Simulation summary

[r2SCAN meta-GGA] TiVMo3 (No. 63): unscreened plasma energy of free electrons = 5.70 eV, least unscreened plasma energy over polarisations = 4.66 eV, lowest plasmon = 11.07 eV, plasmonic quality −ε1/ε2 at 633 nm = 0.15, sunlight absorbed by an opaque piece = 32 %, daylight through a 10 nm film = 14 %
[r2SCAN meta-GGA] YSc6Se8 (No. 225): unscreened plasma energy of free electrons = 4.13 eV, lowest plasmon = 1.92 eV, width of clear window above plasmon = 0.00 eV, sunlight absorbed by an opaque piece = 51 %, daylight through a 10 nm film = 90 %, mean interband ε2 from 800 to 2500 nm = 4.4
[r2SCAN meta-GGA] VCr3 (No. 71): unscreened plasma energy of free electrons = 4.65 eV, least unscreened plasma energy over polarisations = 3.96 eV, lowest plasmon = 10.10 eV, sunlight absorbed by an opaque piece = 46 %, daylight through a 10 nm film = 12 %, width of hyperbolic range = 0.00 eV
[r2SCAN meta-GGA] La2Pd2Al (Immm): unscreened plasma energy of free electrons = 3.79 eV, least unscreened plasma energy over polarisations = 3.65 eV, lowest plasmon = 11.77 eV, plasmonic quality −ε1/ε2 at 633 nm = 0.40, sunlight absorbed by an opaque piece = 41 %, daylight through a 10 nm film = 33 %